Calculations on HgCN2 (mercury(II) cyanamide) [P21/c] (-1.5% biaxial strain in the (001) plane) with r2SCAN+rVV10 yield a longest distance from Hg to its first shell of neighbours of 2.115 Å.
Calculations on Zn3Be3Se4Te2 [P3m1] with r²SCAN yield a formation energy of -0.67 eV per atom.